Calculations on a vacancy of Ga next to interstitial H in zinc-blende GaP in F-43m (charge -1, spin 1/2, about Cs symmetry, nucleus: P with 4 Ga at 2.36 to 2.38 Å, 3.82 Å from the atom with the most spin, mean of 2 alike) with hybrid DFT (HSE06) (remark: the isotropic part lacks core polarization) yield an isotropic ³¹P hyperfine coupling a of 41.8 MHz and an axial ³¹P hyperfine coupling b (A∥ = a + 2b) of 17.7 MHz.